{"formula": "PtAl7", "sg": "Fmmm", "xc": "PBE", "D(E) averaged from about 0.4 eV below to about 0.4 eV above E_F [states/eV per atom]": 0.326}
{"formula": "monoclinic Al2GeO7Si", "sg": "Cm, no. 8", "xc": "rigid-ion Morse (force field)", "atomic volume [Å^3/atom]": 10.3}
{"formula": "tetragonal O6ReW", "sg": "P4/mmm, no. 123", "case": "neutral Cu interstitial defect, 32 atoms per supercell", "xc": "PBE", "D(E) averaged from about 0.4 eV below to about 0.4 eV above E_F [states/eV per atom]": 0.256}
{"formula": "KCaCO3F", "sg": "P-6m2", "case": "(11-20) surface, 7.7 Å film", "xc": "vdW-DF2", "remark": "doubtful: it includes the strain energy of another functional's geometry", "E_surf [J/m²]": 0.64}
{"formula": "monoclinic KS2Sb", "sg": "C2/c, no. 15", "xc": "LDA", "atomic volume [Å^3/atom]": 26.9}
{"formula": "monoclinic Bi2In2Ni3", "sg": "C2/m, no. 12", "case": "(001)-oriented surface, film thickness 5.1 Å", "xc": "r2SCAN", "E_surf [J/m²]": 0.71}
{"formula": "orthorhombic NbP2Ti", "sg": "Imm2, no. 44", "xc": "PBE", "D(E) averaged from about 0.2 eV below to about 0.2 eV above E_F [states/eV per atom]": 0.965, "average v_F [10⁵ m/s]": 1.998, "Hill shear modulus [GPa]": 87.67, "aggregate Young's modulus Y (VRH) [GPa]": 222.4, "Voigt-Reuss-Hill Poisson ratio ν_VRH": 0.268, "polycrystalline longitudinal sound velocity [km/s]": 7.206}
{"formula": "GeCrTe3", "sg": "R-3", "xc": "PBE+D3(BJ)", "ΔE_f [eV atom⁻¹]": -0.18}